{"formula": "4H-silicon carbide", "case": "B_Si-S_C pair, 4H polytype, charge 0, spin 1/2, on the hexagonal site of C and the hexagonal site of Si, about Cs symmetry, nucleus: S with 1 B at 2.09 Å and 3 Si at 2.18 to 2.23 Å, part of the defect, 2.23 Å from the atom with the most spin", "xc": "PBEsol on HSE06 geometries", "remark": "the cell is far too small for this state; sensitive to the k-mesh; the isotropic part lacks core polarization", "A_iso(³³S) [MHz]": 48.7, "anisotropic ³³S hyperfine parameter b (A∥ = a + 2b) [MHz]": 1.43}
{"formula": "monoclinic HfO2", "sg": "P21/c", "case": "S on O's site next to interstitial H, charge 0, spin 1/2, on the O site with 3 Hf at a mean 2.08 Å, about C1 symmetry, nucleus: S with 1 H at 1.84 Å and 3 Hf at 2.39 to 2.57 Å, part of the defect, 1.84 Å from the atom with the most spin", "xc": "PBEsol on HSE06 geometries", "remark": "this charge is never the stable one; the isotropic part lacks core polarization", "A_iso(³³S) [MHz]": 17.8, "anisotropic ³³S hyperfine parameter b (A∥ = a + 2b) [MHz]": 29.7}